Simulation summary

a-Si<sub>4</sub>N<sub>2</sub>O<sub>5</sub>, Si-on-O antisite (Si<sub>O</sub>), site-averaged by hybrid DFT (HSE06) (remark: this method missed its lab check in oxides; a learned potential made the glass; HSE06 spreads holes too much in silica) => vertical (Franck–Condon) -1 → 0 transition level above the VBM 2.17 eV, vertical charge transition level below the CBM, charge -1 to 0 3.29 eV, vertical (Franck–Condon) -2 → -1 transition level above the VBM 3.54 eV, vertical charge transition level below the CBM, charge -2 to -1 1.87 eV
bilayer with BiTeBr on top of SnSe<sub>2</sub> by HSE06 with a spin-orbit shift => calculated energy gap of SnSe<sub>2</sub> 1.452 eV, calculated energy gap of BiTeBr 1.226 eV
UVC<sub>2</sub> in No. 62 by DFT (r2SCAN) => lowest plasmon frequency 9.89 eV, spectral width of the hyperbolic regime 0.00 eV
Ba<sub>5</sub>IrAu<sub>2</sub> in No. 15 by DFT (r2SCAN) => unsigned quadrupole coupling constant (QCC) of Au 134 MHz, highest ν<sub>NQR</sub>(Au) 71.9 MHz
VFeRuAl in F-43m, holes by HSE06 + spin-orbit coupling => Seebeck coefficient S at T = 900 K and doping concentration 1e+18 cm⁻³ 49 uV/K, Seebeck coefficient S at T = 900 K and doping concentration 1e+19 cm⁻³ 465 uV/K, Seebeck coefficient S at T = 900 K and doping concentration 1e+20 cm⁻³ 315 uV/K, Seebeck coefficient S at T = 900 K and doping concentration 1e+21 cm⁻³ 156 uV/K
CeYCu2Si2 in P-3m1 by DFT (r2SCAN) => number of 3d electrons per copper atom in filled states 9.7, occupied Cu 3d band center relative to the Fermi level -3.50 eV, number of 3p electrons per silicon atom in filled states 3.3, occupied Si 3p band center relative to the Fermi level -2.39 eV
Ti<sub>6</sub>CoNi<sub>5</sub> in No. 12 by r2SCAN + spin-orbit coupling => magnetic anisotropy energy density 0.025 MJ/m³, magneto-crystalline anisotropy energy E<sub>MCA</sub> 0.025 meV per magnetic atom
Ba3AuIn in Fmmm by DFT (r2SCAN) => electric field gradient V<sub>zz</sub> at Au -4.07 ×10²¹ V/m², EFG asymmetry (Au) 1, unsigned quadrupole coupling constant (QCC) of Au 53.8 MHz, highest ν<sub>NQR</sub>(Au) 31.0 MHz
Ba<sub>5</sub>Sb in No. 123 by DFT (r2SCAN) => average volume per atom 58.9 A^3/atom
Sr3Ir4Sn13 in Pm-3n by DFT (r2SCAN) => unsigned quadrupole coupling constant (QCC) of Ir 118 MHz, highest ν<sub>NQR</sub>(Ir) 59.1 MHz
K2Au2ThSe4 in C2/m by r2SCAN+rVV10 => unsigned quadrupole coupling constant (QCC) of Au 197 MHz, highest ν<sub>NQR</sub>(Au) 98.4 MHz
K<sub>3</sub>YNp<sub>2</sub>Te<sub>6</sub> in No. 12 by r2SCAN+rVV10 shifted to the HSE06 gap => α at 589 nm (direct transitions only) 6.0 per μm
Ag<sub>3</sub>BiSe<sub>4</sub> in No. 12, neutral missing Bi atom (v<sub>Bi</sub>), Bi-rich chemical potentials by DFT (r2SCAN) => unrelaxed defect formation energy 2.52 eV
LaCu<sub>2</sub>PuO<sub>2</sub>Se<sub>2</sub> in No. 99 by DFT (r2SCAN) => average Bader charge of La 2.02 e, average Bader charge of Cu 0.35 e, average Bader charge of Pu 1.99 e, average Bader charge of O -1.33 e, average Bader charge of Se -1.03 e
ScAg4 on F-terminated diamond(001) by r2SCAN with HSE06 band edges (remark: this method failed its lab check) => Schottky barrier Φ<sub>n</sub> 0.37 eV
Zr3Fe2In3 in P-62m by DFT (r2SCAN) => average spin moment m<sub>s</sub> per Fe site including the moments it induces 1.23 μ_B
Ni<sub>2</sub>PtCu in No. 65 by DFT (r2SCAN) => EFG asymmetry (Ni) 0.38, electric field gradient V<sub>zz</sub> at Pt -4.19 ×10²¹ V/m², EFG asymmetry (Pt) 0.49
VTc<sub>2</sub>O<sub>9</sub> in No. 36 by DFT (r2SCAN) => lowest spin-wave speed c<sub>min</sub> 0.51 km/s
Sc<sub>2</sub>VCo<sub>3</sub> in No. 194 by DFT (r2SCAN) => logarithmic volume derivative of the magnetic moment 27.1
SrScRuO<sub>6</sub> in No. 149 by hybrid DFT (HSE06) => calculated band gap E<sub>g</sub> 1.07 eV
La<sub>3</sub>Co<sub>3</sub>Au in No. 11 by DFT (r2SCAN) => magnetization M 0.00 μ_B/atom
LaPdAu<sub>2</sub> in No. 59, 197Au Mössbauer effect by DFT (r2SCAN) => Au quadrupole splitting -1.88 mm/s, electric field gradient V<sub>zz</sub> at Au -17.5 ×10²¹ V/m², EFG asymmetry (Au) 0.29
Fe<sub>3</sub>Pt<sub>4</sub>Cu<sub>2</sub> in No. 12 by r2SCAN + spin-orbit coupling => magnetic anisotropy energy density 0.46 MJ/m³, magneto-crystalline anisotropy energy E<sub>MCA</sub> 0.12 meV per magnetic atom
LaPtAg in No. 51 by DFT (r2SCAN) => electric field gradient V<sub>zz</sub> at Pt 30.7 ×10²¹ V/m², EFG asymmetry (Pt) 0.55